Relaxed structures from a DFT study of interstitial Li at the C core of the basal 90° Shockley partial in SiC (P63mc)

They can include metastable forms and reference structures, such as a clean host or a free molecule. Learned potentials proposed many of the starting structures, and made any amorphous part.

The defect in the dipole's cell (C448LiSi448, charge -3), relaxed in r2SCAN:
897
Lattice="19.5527 -20.1928 -1.5565 17.7566 20.1928 1.5522 0 0 12.3107" pbc="T T T"
C 8.882 -5.487 -0.052
Si 8.852 -2.347 -0.098
C 17.572 -17.965 -0.01
Si 19.365 -17.341 0
C 19.455 -15.447 -0.005
Si 15.944 -14.794 -0.007
Si 21.243 -14.829 -0.006
C 15.976 -12.901 -0.009
C 21.29 -12.922 -0.008
Si 14.212 -12.271 -0.01
Si 19.518 -12.289 -0.009
Si 24.857 -12.316 -0.014
C 14.205 -10.395 -0.013
C 19.523 -10.394 -0.011
C 24.867 -10.402 -0.012
Si 12.43 -9.78 -0.013
Si 17.745 -9.764 -0.011
Si 23.085 -9.758 -0.011
Si 28.432 -9.767 -0.014
C 12.409 -7.905 -0.019
C 17.721 -7.871 -0.013
C 23.077 -7.847 -0.011
C 28.441 -7.837 -0.008
Si 8.884 -7.335 -0.03
Si 14.169 -7.269 -0.016
Si 19.491 -7.24 -0.012
Si 24.858 -7.201 -0.01
Si 30.232 -7.21 -0.015
C 14.126 -5.395 -0.017
C 19.44 -5.35 -0.013
C 24.832 -5.289 -0.005
C 30.258 -5.295 -0.019
Si 5.4 -4.813 -0.006
Si 10.627 -4.817 -0.035
Si 15.871 -4.74 -0.016
Si 21.205 -4.707 -0.013
Si 32.076 -4.692 -0.008
Si 26.621 -4.621 0.029
C 10.6 -2.966 -0.046
C 5.472 -2.932 0.006
C 15.774 -2.851 -0.014
C 21.096 -2.812 -0.016
C 32.156 -2.788 -0.012
Si 3.772 -2.237 0.027
Si 13.977 -2.238 -0.023
Si 19.276 -2.197 -0.014
Si 24.651 -2.116 0.01
Si 30.37 -2.108 -0.026
C 13.787 -0.356 0.005
C 19.073 -0.312 -0.011
C 35.998 -0.307 0
C 26.568 -2.689 0.088
C 4.017 -0.351 0.09
Si 5.923 0.212 0.156
Si 27.172 0.537 0.368
Si 9.309 0.2 1.301
C 8.033 -3.078 1.436
Si 25.087 0.532 1.4
C 20.223 -17.981 1.54
Si 22.03 -17.367 1.543
C 22.118 -15.467 1.537
C 16.807 -15.43 1.53
Si 23.92 -14.856 1.531
Si 18.585 -14.812 1.531
C 13.331 -12.879 1.53
C 18.63 -12.911 1.53
C 23.96 -12.941 1.527
Si 16.862 -12.28 1.529
Si 22.184 -12.298 1.529
C 11.551 -10.405 1.526
C 16.861 -10.395 1.527
C 22.193 -10.394 1.528
C 27.54 -10.414 1.525
Si 9.776 -9.8 1.525
Si 15.086 -9.77 1.526
Si 20.41 -9.762 1.528
Si 25.76 -9.759 1.527
C 9.763 -7.936 1.515
C 15.062 -7.887 1.521
C 20.392 -7.861 1.526
C 25.761 -7.836 1.529
Si 11.523 -7.301 1.519
Si 16.824 -7.251 1.524
Si 22.169 -7.227 1.527
Si 27.548 -7.192 1.535
C 6.24 -5.472 1.53
C 11.495 -5.436 1.514
C 16.773 -5.367 1.523
C 22.123 -5.332 1.527
C 27.556 -5.273 1.546
Si 8.014 -4.894 1.488
Si 13.231 -4.766 1.517
Si 18.528 -4.724 1.524
Si 23.897 -4.677 1.531
Si 29.382 -4.659 1.534
C 13.149 -2.88 1.52
C 18.419 -2.831 1.524
C 23.784 -2.783 1.533
C 29.45 -2.763 1.535
Si 11.363 -2.274 1.498
Si 16.612 -2.213 1.525
Si 21.949 -2.175 1.527
Si 33.11 -2.174 1.531
C 11.128 -0.397 1.543
C 16.404 -0.327 1.542
C 21.704 -0.292 1.524
C 33.353 -0.286 1.505
Si 19.907 0.328 1.53
Si 35.15 0.338 1.527
Si 29.926 0.398 1.528
C 8.961 2.108 1.467
C 14.391 2.179 1.538
C 19.732 2.222 1.533
C 24.914 2.385 1.547
Si 10.747 2.75 1.522
Si 16.159 2.819 1.534
Si 21.475 2.865 1.534
Si 31.857 2.893 1.543
C 5.249 4.689 1.546
C 10.691 4.66 1.531
C 16.075 4.712 1.536
C 21.403 4.751 1.542
C 31.924 4.782 1.546
Si 7.056 5.298 1.519
Si 12.471 5.311 1.534
Si 17.843 5.353 1.538
Si 23.154 5.404 1.55
Si 28.432 5.457 1.549
C 7.083 7.224 1.531
C 12.448 7.224 1.539
C 17.803 7.25 1.542
C 23.123 7.283 1.548
C 28.431 7.325 1.545
Si 10.656 7.848 1.538
Si 16.016 7.868 1.541
Si 21.346 7.887 1.545
Si 26.657 7.918 1.55
C 10.658 9.768 1.543
C 16.008 9.762 1.545
C 21.329 9.763 1.544
C 26.646 9.78 1.541
Si 14.229 10.399 1.544
Si 19.559 10.395 1.545
Si 24.871 10.388 1.543
C 14.249 12.304 1.548
C 19.568 12.284 1.548
C 24.866 12.254 1.541
Si 16.036 12.928 1.549
Si 21.343 12.898 1.548
C 2.87 -2.876 1.556
Si 6.357 -2.368 1.562
Si 27.659 -2.092 1.606
C 1.321 -0.319 1.562
Si 3.13 0.3 1.584
Si 14.57 0.282 1.551
C 3.345 2.19 1.562
C 30.082 2.29 1.558
Si 5.177 2.781 1.557
Si 26.667 2.991 1.601
C 26.67 4.847 1.573
C 16.089 14.819 1.553
C 21.379 14.777 1.552
Si 17.884 15.448 1.556
C 17.991 17.341 1.563
Si 16.245 17.995 1.559
C 28.154 -0.24 1.736
C 6.701 -0.539 1.825
C 8.24 -0.537 2.595
Si 8.784 -2.361 2.94
C 8.876 -5.493 3.04
Si 10.609 -4.818 3.044
C 10.562 -2.928 3.047
Si 24.691 -2.12 3.041
C 30.814 -0.252 3.016
C 24.419 -0.237 2.997
Si 22.568 0.36 3.042
Si 7.937 2.719 3
C 7.952 4.643 3.043
C 17.567 -17.965 3.07
Si 19.357 -17.342 3.072
C 19.452 -15.446 3.072
Si 15.952 -14.785 3.069
Si 21.241 -14.823 3.073
C 15.982 -12.895 3.07
C 21.289 -12.919 3.068
Si 14.214 -12.274 3.07
Si 19.517 -12.288 3.069
Si 24.858 -12.316 3.063
C 14.207 -10.399 3.066
C 19.522 -10.393 3.067
C 24.868 -10.401 3.066
Si 12.433 -9.786 3.063
Si 17.743 -9.764 3.066
Si 23.085 -9.759 3.067
Si 28.432 -9.765 3.066
C 12.414 -7.915 3.054
C 17.72 -7.871 3.063
C 23.077 -7.847 3.066
C 28.441 -7.837 3.074
Si 8.883 -7.343 3.056
Si 14.17 -7.273 3.057
Si 19.489 -7.241 3.064
Si 24.859 -7.202 3.068
Si 30.232 -7.21 3.076
C 14.128 -5.397 3.053
C 19.438 -5.351 3.063
C 24.834 -5.293 3.067
C 30.26 -5.296 3.085
Si 5.397 -4.823 3.08
Si 15.871 -4.74 3.059
Si 21.203 -4.708 3.065
Si 32.082 -4.7 3.077
Si 26.623 -4.624 3.075
C 5.469 -2.95 3.102
C 15.77 -2.849 3.062
C 21.089 -2.816 3.064
C 32.175 -2.807 3.081
C 26.576 -2.693 3.078
Si 3.766 -2.249 3.099
Si 13.971 -2.241 3.061
Si 19.272 -2.198 3.063
Si 30.407 -2.113 3.072
C 3.944 -0.354 3.131
C 13.706 -0.361 3.112
C 19.061 -0.313 3.06
C 35.983 -0.304 3.081
Si 11.818 0.22 3.133
Si 0.486 0.324 3.104
Si 17.26 0.312 3.065
Si 32.556 0.363 3.053
C 6.058 2.127 3.091
C 11.668 2.123 3.082
C 17.081 2.206 3.068
C 22.36 2.247 3.074
C 32.706 2.256 3.078
C 27.525 2.376 3.147
Si 13.457 2.779 3.077
Si 18.833 2.843 3.069
Si 24.077 2.93 3.098
Si 34.483 2.873 3.082
Si 29.278 2.996 3.092
C 13.382 4.681 3.074
C 18.749 4.731 3.076
C 24.037 4.802 3.099
C 29.304 4.851 3.084
Si 9.758 5.274 3.066
Si 15.161 5.333 3.076
Si 20.508 5.373 3.08
Si 25.79 5.444 3.107
Si 31.076 5.437 3.084
C 9.762 7.205 3.077
C 15.127 7.237 3.08
C 20.468 7.262 3.083
C 25.775 7.312 3.092
Si 7.979 7.856 3.074
Si 13.336 7.857 3.08
Si 18.687 7.877 3.081
Si 24 7.904 3.087
Si 29.317 7.923 3.084
C 13.333 9.764 3.084
C 18.673 9.763 3.083
C 23.985 9.77 3.082
Si 11.552 10.415 3.082
Si 16.899 10.397 3.084
Si 22.212 10.388 3.084
C 11.567 12.337 3.086
C 16.915 12.294 3.087
C 22.211 12.264 3.086
Si 13.363 12.948 3.086
Si 18.696 12.917 3.088
Si 23.984 12.863 3.081
C 13.407 14.846 3.088
C 18.744 14.804 3.094
Si 20.529 15.426 3.095
Si 15.215 15.464 3.092
C 15.318 17.36 3.094
Si 18.896 17.981 3.105
Si 5.738 0.233 3.188
Si 27.879 0.563 3.442
Si 8.301 0.204 4.344
C 8.041 -3.018 4.528
Si 29.965 0.537 4.473
C 8.789 2.076 4.532
C 20.217 -17.976 4.612
Si 22.026 -17.356 4.62
C 22.116 -15.461 4.61
C 16.805 -15.433 4.61
Si 23.915 -14.853 4.605
Si 18.586 -14.809 4.613
C 13.329 -12.888 4.609
C 18.629 -12.91 4.609
C 23.958 -12.939 4.603
Si 16.863 -12.28 4.609
Si 22.182 -12.297 4.607
C 11.554 -10.407 4.604
C 16.861 -10.394 4.606
C 22.192 -10.395 4.606
C 27.539 -10.414 4.603
Si 9.777 -9.807 4.603
Si 15.086 -9.769 4.603
Si 20.41 -9.761 4.606
Si 25.761 -9.757 4.605
C 9.766 -7.947 4.593
C 15.06 -7.885 4.599
C 20.394 -7.86 4.603
C 25.761 -7.834 4.607
Si 11.527 -7.315 4.589
Si 16.823 -7.252 4.601
Si 22.171 -7.224 4.605
Si 27.544 -7.184 4.612
C 6.249 -5.468 4.611
C 11.504 -5.453 4.578
C 16.773 -5.367 4.599
C 22.129 -5.326 4.603
C 27.536 -5.251 4.624
Si 8.014 -4.873 4.571
Si 13.245 -4.79 4.594
Si 18.529 -4.724 4.601
Si 23.907 -4.671 4.604
Si 29.338 -4.611 4.611
C 2.87 -2.87 4.636
C 13.181 -2.911 4.597
C 18.419 -2.832 4.601
C 23.818 -2.768 4.595
C 29.336 -2.639 4.607
Si 11.408 -2.361 4.61
Si 6.359 -2.302 4.634
Si 16.617 -2.214 4.599
Si 21.961 -2.173 4.595
Si 33.117 -2.173 4.612
C 16.424 -0.328 4.601
C 21.709 -0.293 4.57
C 33.347 -0.284 4.61
Si 14.609 0.288 4.606
Si 19.913 0.327 4.585
Si 35.145 0.341 4.623
Si 25.123 0.388 4.598
C 3.356 2.189 4.647
C 14.411 2.183 4.605
C 19.731 2.221 4.605
C 24.959 2.287 4.63
C 30.14 2.389 4.621
Si 10.683 2.678 4.594
Si 5.193 2.781 4.646
Si 16.172 2.824 4.607
Si 21.471 2.866 4.61
Si 31.892 2.937 4.621
C 10.657 4.617 4.609
C 5.254 4.687 4.627
C 16.08 4.715 4.612
C 21.401 4.752 4.618
C 26.668 4.835 4.649
C 31.942 4.81 4.621
Si 7.061 5.289 4.599
Si 12.454 5.292 4.611
Si 17.847 5.356 4.615
Si 23.148 5.416 4.626
Si 28.433 5.448 4.633
C 7.084 7.219 4.612
C 12.439 7.213 4.616
C 17.805 7.252 4.62
C 23.12 7.291 4.625
C 28.432 7.318 4.625
Si 10.654 7.85 4.615
Si 16.018 7.869 4.618
Si 21.345 7.889 4.623
Si 26.658 7.916 4.628
C 10.658 9.769 4.62
C 16.008 9.763 4.622
C 21.328 9.764 4.623
C 26.647 9.776 4.619
Si 14.229 10.402 4.621
Si 19.557 10.395 4.623
Si 24.871 10.384 4.621
C 14.248 12.308 4.625
C 19.567 12.283 4.627
C 24.865 12.251 4.619
Si 16.036 12.929 4.626
Si 21.342 12.895 4.626
C 16.088 14.821 4.63
C 21.377 14.772 4.632
Si 17.883 15.45 4.633
C 17.988 17.346 4.641
Si 16.24 17.996 4.636
Si 27.385 -2.066 4.672
C 6.556 -0.407 4.741
C 1.337 -0.319 4.651
Si 3.154 0.299 4.68
Si 26.672 2.973 4.673
C 11.023 -0.532 4.806
C 26.895 -0.234 4.798
C 9.482 -0.569 5.517
Si 8.967 -2.401 5.989
C 17.571 -17.965 6.146
Si 15.944 -14.794 6.149
C 15.977 -12.901 6.146
C 21.29 -12.921 6.148
Si 14.213 -12.273 6.146
Si 19.518 -12.289 6.147
Si 24.857 -12.316 6.142
C 14.207 -10.397 6.143
C 19.522 -10.394 6.145
C 24.867 -10.401 6.144
Si 12.432 -9.784 6.142
Si 17.744 -9.764 6.143
Si 23.085 -9.758 6.144
Si 28.432 -9.766 6.142
C 12.411 -7.911 6.137
C 17.721 -7.871 6.14
C 23.077 -7.847 6.144
C 28.441 -7.837 6.148
Si 8.883 -7.35 6.129
Si 14.171 -7.276 6.14
Si 19.491 -7.24 6.142
Si 24.858 -7.201 6.146
Si 30.232 -7.209 6.14
C 8.887 -5.504 6.106
C 14.131 -5.4 6.138
C 19.441 -5.351 6.14
C 30.258 -5.295 6.137
Si 10.644 -4.883 6.136
Si 5.4 -4.812 6.147
Si 15.877 -4.745 6.139
Si 21.206 -4.707 6.14
Si 32.076 -4.692 6.147
C 10.655 -3.054 6.138
C 15.783 -2.854 6.14
C 21.099 -2.812 6.136
C 32.156 -2.788 6.143
Si 13.995 -2.249 6.14
Si 19.281 -2.198 6.136
Si 30.37 -2.108 6.129
C 13.812 -0.361 6.147
C 19.088 -0.312 6.131
C 24.24 -0.262 6.1
C 30.634 -0.218 6.082
Si 17.284 0.312 6.132
Si 22.499 0.35 6.122
Si 32.49 0.374 6.131
C 11.704 2.125 6.124
C 17.085 2.206 6.144
C 22.35 2.247 6.146
Si 7.948 2.713 6.114
Si 13.48 2.795 6.135
Si 18.837 2.842 6.147
C 7.959 4.639 6.14
C 13.39 4.69 6.148
Si 9.76 5.279 6.144
Si 15.167 5.338 6.15
Si 19.363 -17.34 6.155
C 19.454 -15.447 6.15
Si 21.242 -14.828 6.15
C 24.832 -5.289 6.15
Si 26.621 -4.621 6.184
C 5.471 -2.929 6.158
C 26.568 -2.69 6.243
Si 3.771 -2.237 6.18
Si 24.651 -2.116 6.165
C 4.022 -0.347 6.242
C 35.991 -0.307 6.153
Si 12.007 0.229 6.185
Si 0.472 0.327 6.17
C 6.091 2.14 6.204
C 32.694 2.255 6.158
C 27.517 2.354 6.225
Si 24.07 2.933 6.151
Si 29.274 2.949 6.177
Si 34.476 2.865 6.16
C 18.75 4.731 6.154
C 24.034 4.804 6.158
C 29.297 4.822 6.17
Si 20.509 5.373 6.158
Si 25.791 5.443 6.181
Si 31.069 5.422 6.162
C 9.763 7.208 6.153
C 15.129 7.24 6.156
C 20.469 7.262 6.161
C 25.775 7.311 6.169
Si 7.98 7.857 6.152
Si 13.337 7.857 6.154
Si 18.688 7.877 6.159
Si 24 7.903 6.165
Si 29.318 7.922 6.161
C 13.334 9.762 6.158
C 18.673 9.763 6.162
C 23.985 9.768 6.161
Si 11.554 10.41 6.16
Si 16.898 10.398 6.162
Si 22.213 10.389 6.162
C 11.572 12.327 6.164
C 16.915 12.294 6.165
C 22.214 12.266 6.164
Si 13.365 12.946 6.166
Si 18.695 12.917 6.166
Si 23.989 12.864 6.16
C 13.411 14.843 6.17
C 18.744 14.804 6.171
Si 20.529 15.428 6.173
Si 15.217 15.464 6.17
C 15.322 17.36 6.174
Si 18.896 17.981 6.185
Si 5.904 0.244 6.314
Si 27.172 0.537 6.524
Si 9.402 0.165 7.317
C 8.063 -3.025 7.54
Si 8.025 -4.871 7.627
Si 25.086 0.531 7.556
C 8.987 2.076 7.592
C 20.222 -17.981 7.695
Si 22.029 -17.367 7.7
C 22.118 -15.467 7.693
C 16.807 -15.43 7.686
Si 23.919 -14.856 7.689
Si 18.585 -14.812 7.687
C 13.332 -12.879 7.685
C 18.63 -12.911 7.686
C 23.959 -12.942 7.684
Si 16.863 -12.281 7.684
Si 22.183 -12.299 7.686
C 11.552 -10.405 7.683
C 16.862 -10.395 7.682
C 22.193 -10.395 7.684
C 27.54 -10.415 7.681
Si 9.776 -9.803 7.683
Si 15.086 -9.772 7.682
Si 20.41 -9.762 7.683
Si 25.76 -9.76 7.683
C 9.765 -7.939 7.674
C 15.063 -7.888 7.678
C 20.392 -7.862 7.681
C 25.762 -7.836 7.685
Si 11.529 -7.315 7.683
Si 16.825 -7.254 7.679
Si 22.168 -7.227 7.682
Si 27.548 -7.192 7.691
C 6.251 -5.459 7.681
C 11.509 -5.457 7.684
C 16.778 -5.371 7.677
C 22.123 -5.332 7.682
C 27.556 -5.273 7.702
Si 13.243 -4.779 7.678
Si 18.533 -4.727 7.678
Si 23.897 -4.677 7.686
Si 29.382 -4.659 7.689
C 2.863 -2.877 7.704
C 13.177 -2.89 7.681
C 18.431 -2.835 7.676
C 23.784 -2.783 7.688
C 29.45 -2.763 7.691
Si 6.363 -2.355 7.698
Si 11.4 -2.303 7.673
Si 16.633 -2.216 7.676
Si 21.949 -2.175 7.682
Si 33.109 -2.174 7.687
C 11.205 -0.405 7.716
C 1.307 -0.318 7.707
C 16.463 -0.329 7.668
C 21.705 -0.293 7.679
C 33.352 -0.286 7.66
Si 3.108 0.306 7.725
Si 14.669 0.29 7.667
Si 19.909 0.328 7.683
Si 35.148 0.338 7.683
Si 29.926 0.398 7.683
C 3.338 2.195 7.713
C 14.408 2.183 7.678
C 19.732 2.221 7.688
C 30.082 2.29 7.714
C 24.913 2.385 7.703
Si 5.166 2.798 7.709
Si 10.778 2.761 7.654
Si 16.172 2.826 7.684
Si 21.475 2.864 7.689
Si 31.857 2.893 7.699
C 5.245 4.699 7.7
C 10.694 4.661 7.681
C 16.08 4.717 7.69
C 21.403 4.75 7.698
C 26.669 4.847 7.729
C 31.925 4.782 7.702
Si 7.055 5.298 7.677
Si 12.476 5.315 7.688
Si 17.848 5.356 7.693
Si 23.154 5.404 7.705
Si 28.432 5.457 7.704
C 7.083 7.223 7.689
C 12.449 7.226 7.694
C 17.805 7.251 7.697
C 23.124 7.283 7.704
C 28.432 7.324 7.7
Si 10.656 7.848 7.693
Si 16.018 7.869 7.696
Si 21.347 7.887 7.701
Si 26.658 7.916 7.706
C 10.658 9.767 7.699
C 16.008 9.763 7.7
C 21.33 9.764 7.701
C 26.646 9.777 7.698
Si 14.229 10.4 7.7
Si 19.559 10.395 7.701
Si 24.87 10.383 7.7
C 24.865 12.249 7.697
C 14.248 12.304 7.704
C 19.569 12.284 7.704
Si 16.036 12.928 7.705
Si 21.344 12.898 7.703
C 16.087 14.819 7.709
C 21.38 14.776 7.707
Si 17.881 15.448 7.711
C 17.986 17.341 7.717
Si 16.241 17.995 7.713
Si 27.659 -2.092 7.762
Si 26.666 2.99 7.757
C 6.737 -0.518 7.929
C 28.154 -0.241 7.892
C 8.287 -0.525 8.669
Si 8.802 -2.345 9.092
C 17.568 -17.965 9.226
Si 19.359 -17.344 9.229
C 19.452 -15.447 9.228
Si 15.952 -14.785 9.225
Si 21.242 -14.825 9.23
C 15.982 -12.895 9.225
C 21.289 -12.92 9.225
Si 14.214 -12.274 9.226
Si 19.517 -12.289 9.225
Si 24.859 -12.319 9.219
C 14.208 -10.399 9.222
C 19.522 -10.394 9.223
C 24.868 -10.403 9.222
Si 12.434 -9.786 9.222
Si 17.744 -9.765 9.222
Si 23.086 -9.76 9.223
Si 28.432 -9.766 9.221
C 12.417 -7.916 9.218
C 17.721 -7.872 9.22
C 23.077 -7.848 9.222
C 28.441 -7.838 9.229
Si 8.882 -7.329 9.208
Si 14.173 -7.273 9.217
Si 19.49 -7.242 9.22
Si 24.859 -7.202 9.224
Si 30.232 -7.21 9.231
C 8.875 -5.473 9.187
C 14.136 -5.399 9.213
C 19.439 -5.352 9.22
C 24.833 -5.293 9.223
C 30.26 -5.296 9.24
Si 5.397 -4.819 9.227
Si 10.615 -4.809 9.205
Si 15.881 -4.746 9.216
Si 21.204 -4.708 9.221
Si 32.082 -4.7 9.232
Si 26.623 -4.624 9.231
C 5.466 -2.949 9.231
C 10.566 -2.927 9.192
C 15.799 -2.858 9.215
C 21.091 -2.817 9.22
C 32.175 -2.807 9.237
C 26.575 -2.693 9.234
Si 14.014 -2.252 9.22
Si 3.759 -2.248 9.239
Si 19.276 -2.2 9.22
Si 24.69 -2.12 9.197
Si 30.408 -2.113 9.228
C 13.892 -0.366 9.194
C 19.066 -0.315 9.216
C 30.815 -0.252 9.173
C 35.982 -0.304 9.236
C 24.416 -0.237 9.154
Si 12.108 0.186 9.242
Si 17.27 0.31 9.222
Si 22.564 0.359 9.2
Si 32.556 0.363 9.209
C 6.049 2.13 9.23
C 11.697 2.119 9.215
C 17.08 2.205 9.224
C 22.358 2.247 9.231
C 32.706 2.255 9.234
Si 7.926 2.694 9.156
Si 13.475 2.788 9.225
Si 18.833 2.842 9.225
Si 34.484 2.873 9.238
Si 29.278 2.996 9.248
C 7.958 4.625 9.193
C 13.391 4.686 9.227
C 18.749 4.731 9.231
C 29.304 4.851 9.24
Si 9.759 5.268 9.218
Si 15.168 5.337 9.231
Si 20.508 5.373 9.235
Si 31.076 5.437 9.24
C 9.762 7.201 9.231
C 15.129 7.24 9.235
C 20.468 7.262 9.238
C 25.775 7.312 9.249
Si 7.98 7.855 9.23
Si 13.337 7.858 9.235
Si 18.688 7.878 9.237
Si 24 7.904 9.243
Si 29.317 7.922 9.24
C 13.333 9.764 9.239
C 18.673 9.764 9.239
C 23.985 9.77 9.239
Si 11.552 10.414 9.238
Si 16.899 10.398 9.239
Si 22.213 10.39 9.24
C 11.567 12.337 9.242
C 16.915 12.294 9.243
C 22.215 12.268 9.241
Si 13.363 12.948 9.241
Si 18.695 12.917 9.244
Si 23.99 12.87 9.236
C 13.406 14.846 9.244
C 18.743 14.803 9.248
Si 20.527 15.426 9.247
Si 15.214 15.464 9.247
C 15.317 17.36 9.25
C 3.915 -0.354 9.251
Si 5.698 0.244 9.277
Si 0.484 0.323 9.257
C 27.525 2.376 9.303
Si 24.076 2.929 9.254
C 24.036 4.802 9.255
Si 25.79 5.444 9.263
Si 18.89 17.981 9.255
Li 9.968 0.787 9.497
Si 27.879 0.563 9.598
Si 29.965 0.537 10.629
C 9.765 -7.937 10.745
Si 11.525 -7.299 10.748
C 11.501 -5.435 10.738
Si 8.01 -4.847 10.723
Si 13.242 -4.77 10.749
C 8.025 -2.994 10.67
C 13.175 -2.903 10.743
Si 11.395 -2.245 10.731
C 11.315 -0.437 10.699
C 21.704 -0.294 10.729
Si 8.164 0.139 10.67
Si 19.905 0.326 10.748
C 8.79 2.045 10.692
C 20.222 -17.979 10.769
Si 22.032 -17.363 10.777
C 22.119 -15.466 10.766
C 16.805 -15.433 10.765
Si 23.919 -14.86 10.761
Si 18.586 -14.81 10.768
C 13.328 -12.887 10.765
C 18.629 -12.911 10.764
C 23.96 -12.943 10.759
Si 16.863 -12.28 10.764
Si 22.184 -12.3 10.762
C 11.552 -10.405 10.76
C 16.861 -10.393 10.762
C 22.193 -10.396 10.762
C 27.54 -10.415 10.757
Si 9.776 -9.8 10.758
Si 15.086 -9.768 10.76
Si 20.411 -9.762 10.761
Si 25.761 -9.758 10.76
C 15.062 -7.885 10.757
C 20.394 -7.86 10.76
C 25.761 -7.834 10.763
Si 16.824 -7.253 10.758
Si 22.171 -7.224 10.761
Si 27.544 -7.184 10.768
C 6.247 -5.46 10.761
C 16.776 -5.369 10.758
C 22.129 -5.326 10.76
C 27.535 -5.251 10.78
Si 18.531 -4.725 10.759
Si 23.907 -4.671 10.76
Si 29.338 -4.611 10.766
C 2.875 -2.87 10.787
C 18.424 -2.834 10.76
C 23.817 -2.768 10.752
C 29.336 -2.639 10.763
Si 6.331 -2.305 10.77
Si 16.624 -2.216 10.761
Si 21.959 -2.173 10.753
Si 33.119 -2.174 10.768
Si 27.385 -2.066 10.828
C 6.41 -0.419 10.805
C 1.338 -0.321 10.803
C 16.439 -0.33 10.767
C 33.349 -0.284 10.766
Si 3.16 0.292 10.831
Si 14.63 0.281 10.776
Si 35.148 0.34 10.78
Si 25.122 0.388 10.754
C 3.358 2.183 10.799
C 14.407 2.18 10.763
C 19.727 2.22 10.763
C 24.959 2.286 10.785
C 30.14 2.389 10.776
Si 10.727 2.7 10.78
Si 5.195 2.768 10.803
Si 16.168 2.822 10.765
Si 21.468 2.865 10.767
Si 31.892 2.937 10.777
Si 26.672 2.973 10.829
C 10.663 4.622 10.762
C 5.256 4.679 10.782
C 16.081 4.714 10.768
C 21.4 4.751 10.774
C 26.668 4.835 10.805
C 31.942 4.81 10.777
Si 7.064 5.278 10.755
Si 12.463 5.295 10.767
Si 17.847 5.355 10.771
Si 23.147 5.415 10.782
Si 28.433 5.449 10.789
C 7.085 7.213 10.765
C 12.442 7.214 10.771
C 17.805 7.251 10.775
C 23.12 7.291 10.781
C 28.432 7.319 10.781
Si 10.655 7.847 10.77
Si 16.018 7.869 10.774
Si 21.344 7.89 10.778
Si 26.658 7.917 10.784
C 10.658 9.767 10.775
C 16.008 9.764 10.777
C 21.329 9.766 10.778
C 26.646 9.778 10.775
Si 14.229 10.402 10.777
Si 19.558 10.395 10.779
Si 24.872 10.388 10.777
C 14.248 12.308 10.78
C 19.567 12.283 10.782
C 24.866 12.257 10.774
Si 16.036 12.929 10.782
Si 21.342 12.897 10.781
C 16.088 14.821 10.785
C 21.377 14.774 10.784
Si 17.883 15.451 10.788
C 17.988 17.346 10.796
Si 16.24 17.996 10.791
C 26.895 -0.234 10.952
C 8.803 -0.574 12.117
C 30.634 -0.218 12.237
C 24.239 -0.262 12.256
Si 11.935 0.225 12.259
Si 0.483 0.324 12.329
Si 17.259 0.309 12.31
Si 22.498 0.35 12.279
Si 32.491 0.374 12.286
C 11.695 2.138 12.301
C 17.076 2.204 12.306
C 22.349 2.247 12.302
C 32.695 2.256 12.314
Si 7.954 2.695 12.283
Si 13.47 2.787 12.301
Si 18.831 2.84 12.306
Si 24.07 2.934 12.307
Si 29.274 2.949 12.332
Si 34.476 2.865 12.316
C 7.961 4.632 12.292
C 13.39 4.687 12.305
C 18.748 4.729 12.31
C 24.034 4.804 12.313
C 29.296 4.823 12.325
Si 9.759 5.275 12.305
Si 15.165 5.335 12.306
Si 20.507 5.371 12.313
Si 25.79 5.444 12.337
Si 31.068 5.423 12.317
C 9.763 7.205 12.308
C 15.129 7.239 12.311
C 20.468 7.261 12.316
C 25.774 7.312 12.325
Si 7.98 7.854 12.306
Si 13.337 7.856 12.31
Si 18.687 7.877 12.315
Si 24 7.905 12.32
Si 29.317 7.924 12.317
C 13.335 9.762 12.314
C 18.673 9.763 12.317
C 23.986 9.771 12.316
Si 11.554 10.409 12.315
Si 16.898 10.398 12.317
Si 22.213 10.391 12.317
C 11.572 12.327 12.319
C 16.915 12.295 12.32
C 22.214 12.269 12.319
Si 13.365 12.946 12.321
Si 18.696 12.918 12.321
Si 23.989 12.871 12.315
C 13.412 14.843 12.326
C 18.745 14.805 12.325
Si 20.531 15.429 12.327
Si 15.218 15.465 12.326
C 15.324 17.36 12.33
Si 18.899 17.981 12.339
C 6.098 2.12 12.356
C 27.517 2.355 12.38
